At the DFT (r2SCAN) level, an O vacancy holding one H in amorphous InGaZnO4 (charge -1, with H bonded to In at 1.82 Å, In at 2.16 Å, and 2.61 Å from the nearest O) (remark: a learned potential made the glass; this method's wavenumbers just missed their lab check) shows a maximum harmonic vibrational wavenumber of H of 1435 cm^-1 and a q_Bader(H) of -0.43 e.